DFT results

DD-PBE0 on HSE06 geometries gives N_{i} in m-ZrO2 (charge -2, spin 1/2, about C1 symmetry, nucleus: Zr with 7 O at 2.10 to 2.44 Å and 1 N at 2.17 Å, 2.17 Å from the atom with the most spin) (remark: this charge is never the stable one; the isotropic part lacks core polarization) an anisotropic component (A∥ − A_iso)/2 of the ⁹¹Zr hyperfine tensor of -1.61 MHz.
r2SCAN on HSE06 geometries gives v_{O}-Al_{Hf} in HfZrO4 [Pc, no. 7] (polar orthorhombic phase, Hf and Zr in alternate (001) planes, charge +2, spin 1/2, on the O site with 2 Hf and 2 Zr at a mean 2.19 Å, about C1 symmetry, nucleus: Zr with 7 O at 2.01 to 2.36 Å, 2.36 Å from the atom with the most spin) (remark: the isotropic part lacks core polarization; in a test radical the isotropic part was over 25% off the all-electron value) an anisotropic component (A∥ − A_iso)/2 of the ⁹¹Zr hyperfine tensor of -0.70 MHz.